Computed values

| compound | case | theory | remark | result |
|---|---|---|---|---|
| an O vacancy with added N near the interface of amorphous HfO2 on amorphous InGa3Zn2O8 | 5.8 Å into the amorphous HfO2 from interface 1 | HSE06 | one site in one model; a metastable level; includes a wider rearrangement of the stack; this method missed its lab check | thermodynamic transition level ε(+4/+3) relative to the valence band maximum of amorphous InGa3Zn2O8 2.70 eV; thermodynamic transition level ε(+3/+2) relative to the valence band maximum of amorphous InGa3Zn2O8 2.12 eV; thermodynamic transition level ε(+1/0) relative to the valence band maximum of amorphous InGa3Zn2O8 2.50 eV |
| O_i near the a-Al2O3/a-InGa3Zn2O8 interface | 2.9 Å from interface 2 in a-Al2O3, bonded to 4 Al for q = +2 and to 3 Al for q = -2 | HISS | one site in one model; a metastable level in HSE06; the same calculation in HSE06 missed its lab check | thermodynamic transition level ε(0/-1) relative to the valence band maximum of amorphous InGa3Zn2O8 2.73 eV; thermodynamic transition level ε(-1/-2) relative to the valence band maximum of amorphous InGa3Zn2O8 2.28 eV |